| formula | symmetry | system | theory | result |
|---|---|---|---|---|
| Bi2Sb2Te3 | #166 | temperature: 300 | scattering in proportion to the density of states in r2SCAN with spin-orbit coupling | S (undoped, T = 300 K, τ⁻¹ ∝ DOS) 142 μV K⁻¹ |
| Bi2TeCl | #166 | temperature: 300 | scattering in proportion to the density of states in r2SCAN with spin-orbit coupling | S (undoped, T = 300 K, τ⁻¹ ∝ DOS) -122 μV K⁻¹ |
| CaAuBi | #186 | - | scattering in proportion to the density of states in r2SCAN with spin-orbit coupling | S (undoped, T = 300 K, τ⁻¹ ∝ DOS) 14 μV K⁻¹; Seebeck coefficient α with DOS-proportional scattering at an n-type carrier density of 10²⁰ cm⁻³ and 300 K 46 μV K⁻¹; thermopower at p = 10²⁰ cm⁻³ and T = 300 K with a scattering rate proportional to the density of states 4 μV K⁻¹ |
| Li4ThGe2 | #166 | temperature: 300 | scattering in proportion to the density of states in r2SCAN with spin-orbit coupling | S (undoped, T = 300 K, τ⁻¹ ∝ DOS) -9 μV K⁻¹ |
| ordered LaAs0.25P0.75 | #221 | temperature: 300 | scattering in proportion to the density of states in PBEsol with spin-orbit coupling | S (undoped, T = 300 K, τ⁻¹ ∝ DOS) -53 μV K⁻¹ |
| CsLiCd2Bi2 | #164 | temperature: 300 | scattering in proportion to the density of states in r2SCAN with spin-orbit coupling | S (undoped, T = 300 K, τ⁻¹ ∝ DOS) -110 μV K⁻¹ |
| Li4CeSi2 | R-3m | temperature: 300 | scattering in proportion to the density of states in r2SCAN with spin-orbit coupling | S (undoped, T = 300 K, τ⁻¹ ∝ DOS) 357 μV K⁻¹ |
| NaCl-type TbAs | - | - | scattering in proportion to the density of states in r2SCAN with spin-orbit coupling | S (undoped, T = 300 K, τ⁻¹ ∝ DOS) -6 μV K⁻¹; Seebeck coefficient α with DOS-proportional scattering at an n-type carrier density of 10²⁰ cm⁻³ and 300 K -7 μV K⁻¹; thermopower at p = 10²⁰ cm⁻³ and T = 300 K with a scattering rate proportional to the density of states -5 μV K⁻¹ |
| tiemannite (HgSe) | - | temperature: 300 | scattering in proportion to the density of states in r2SCAN with spin-orbit coupling | S (undoped, T = 300 K, τ⁻¹ ∝ DOS) -97 μV K⁻¹ |
| HoZnBiO | P4/nmm | temperature: 300 | scattering in proportion to the density of states in r2SCAN with spin-orbit coupling | S (undoped, T = 300 K, τ⁻¹ ∝ DOS) 25 μV K⁻¹ |
| NaLiZn2Bi2 | #164 | temperature: 300 | scattering in proportion to the density of states in r2SCAN with spin-orbit coupling | S (undoped, T = 300 K, τ⁻¹ ∝ DOS) 26 μV K⁻¹ |
| TbNbRu2 | #225 | temperature: 300 | scattering in proportion to the density of states in r2SCAN with spin-orbit coupling | S (undoped, T = 300 K, τ⁻¹ ∝ DOS) 3 μV K⁻¹ |